PBEsol predicts that TaW2N3 (R32) has a lowest optical phonon at the zone centre (negative if imaginary) of 144.5 cm⁻¹.

PBEsol predicts that Zn4S2SeTe (Pm) (under biaxial strain of -0.8% in the (001) plane) has a volume of 22 Å³/atom.